Simulation summary

crystal & system & functional & remark & result \\
\hline
As-substituted Si₃Ge (P-4m2, 0.521% of Si atoms replaced, dopant density 1.9×10²⁰ cm⁻³) & long-range-ordered alloy, q = 0 dopant with periodic images, nearest neighbors 2 Si and 2 Ge, r2SCAN lattice of the undoped host, site point group mm2, no SOC & DFT-r2SCAN & the same calculation in HSE06 missed its lab check; another form is close in energy, and other methods may prefer it; the sampled k-points may miss some valleys & E_F relative to the VB edge 0.765 eV; conduction-electron optical mass m_opt 0.461 m_0; unscreened free-carrier plasma energy 0.751 eV \\
Te-substituted GaAlAs₂ (P-4m2, 1.56% of As atoms replaced, dopant density 3.4×10²⁰ cm⁻³) & atomically ordered alloy, neutral dopants on a regular lattice, r2SCAN cell of the dopant-free crystal, SOC off & DFT-r2SCAN & the same calculation in HSE06 missed its lab check; the sampled k-points may miss some valleys & E_F relative to the VB edge 1.798 eV; absorption-edge blueshift 0.305 eV; conduction-electron optical mass m_opt 0.277 m_0; unscreened free-carrier plasma energy 1.30 eV \\
cubic SrTiO₃:Ta (Pm-3m) with Ta_Ti on 3.7% of Ti sites, 6.2×10²⁰ cm⁻³ & periodic dopants in the neutral charge state, lattice vectors of the r2SCAN-relaxed undoped host, spin-orbit effects omitted & TASK on r2SCAN geometries & the same calculation in HSE06 missed its lab check; forms that distort the whole host were lower & E_F relative to the VB edge 2.899 eV; conduction-electron optical mass m_opt 0.739 m_0; unscreened free-carrier plasma energy 1.08 eV \\
F-43m GaSb containing 2.7×10²⁰ cm⁻³ of Sn_Ga defects (1.56% of Ga sites) & non-SOC calculation, ordered array of charge-neutral dopants, undoped r2SCAN+rVV10 cell parameters & TASK on r2SCAN geometries & the same calculation in HSE06 missed its lab check; the sampled k-points may miss some valleys & E_F relative to the VB edge 1.308 eV; absorption-edge blueshift 0.436 eV; conduction-electron optical mass m_opt 0.159 m_0; unscreened free-carrier plasma energy 1.54 eV \\
F-43m GaSb containing 5.5×10²⁰ cm⁻³ of Sn_Ga defects (3.12% of Ga sites) & non-SOC calculation, ordered array of charge-neutral dopants, undoped r2SCAN+rVV10 cell parameters & TASK on r2SCAN geometries & the same calculation in HSE06 missed its lab check; the sampled k-points may miss some valleys & E_F relative to the VB edge 1.373 eV; absorption-edge blueshift 0.541 eV; conduction-electron optical mass m_opt 0.183 m_0; unscreened free-carrier plasma energy 2.04 eV \\
Ga-doped wurtzite CdSe (P6₃mc) with 6.25% of the Cd sites replaced by Ga (1.1×10²¹ cm⁻³) & non-SOC calculation, ordered array of charge-neutral dopants, undoped r2SCAN+rVV10 cell parameters & DFT-r2SCAN & the same calculation in HSE06 missed its lab check; the Fermi level is uncertain & E_F relative to the VB edge 2.282 eV; absorption-edge blueshift 1.217 eV \\
F-43m BP containing 6.7×10²⁰ cm⁻³ of C_B defects (1.56% of B sites) & periodic dopants in the neutral charge state, lattice vectors of the r2SCAN-relaxed undoped host, spin-orbit effects omitted & LAK on r2SCAN geometries & the same calculation in HSE06 missed its lab check; the Fermi level is uncertain & E_F relative to the VB edge 1.838 eV \\
GaSb (F-43m) with Si on 6.25% of the Ga sites (1.1×10²¹ cm⁻³) & periodic array of neutral dopants, at the undoped r2SCAN+rVV10 lattice, no spin-orbit coupling & HSE06 on r2SCAN geometries & this method missed its lab check; the sampled k-points may miss some valleys & E_F relative to the VB edge 1.379 eV; absorption-edge blueshift 0.589 eV; conduction-electron optical mass m_opt 0.203 m_0; unscreened free-carrier plasma energy 2.73 eV \\
MgZnO₂(Pmc21):Nb_Mg 12.5%, 2.6×10²¹ cm⁻³ & atomically ordered alloy, neutral dopants on a regular lattice, r2SCAN cell of the dopant-free crystal, SOC off & LAK on r2SCAN geometries & the same calculation in HSE06 missed its lab check & E_F relative to the VB edge 4.432 eV; absorption-edge blueshift 1.594 eV; conduction-electron optical mass m_opt 0.615 m_0; unscreened free-carrier plasma energy 2.44 eV \\
Zn₂SnO₄ (P₄₁₂₂) with 3.12% of the Zn atoms replaced by In (7.7×10²⁰ cm⁻³) & ordered array of neutral impurities, 6 nearest-neighbor O, pure host's r2SCAN lattice, local symmetry 2, spin-orbit coupling neglected & TASK on r2SCAN geometries & the same calculation in HSE06 missed its lab check; another form is close in energy, and other methods may prefer it & E_F relative to the VB edge 3.712 eV; absorption-edge blueshift 0.811 eV; conduction-electron optical mass m_opt 0.415 m_0; unscreened free-carrier plasma energy 1.60 eV \\
P6₃mc phase of InN with 1.39% of its indium atoms replaced by tin (4.5×10²⁰ cm⁻³) & periodic dopants in the neutral charge state, lattice vectors of the r2SCAN-relaxed undoped host, spin-orbit effects omitted & LAK on r2SCAN geometries & the same calculation in HSE06 missed its lab check & E_F relative to the VB edge 1.506 eV; absorption-edge blueshift 1.263 eV; conduction-electron optical mass m_opt 0.326 m_0; unscreened free-carrier plasma energy 1.37 eV \\
fluorine-doped cubic SrTiO₃ (space group Pm-3m), 4.17% O-site substitution, 2.1×10²¹ cm⁻³ & periodic dopants in the neutral charge state, lattice vectors of the r2SCAN-relaxed undoped host, spin-orbit effects omitted & HSE06 on r2SCAN geometries & this method missed its lab check; forms that distort the whole host were lower & E_F relative to the VB edge 3.708 eV; conduction-electron optical mass m_opt 0.779 m_0; unscreened free-carrier plasma energy 1.93 eV \\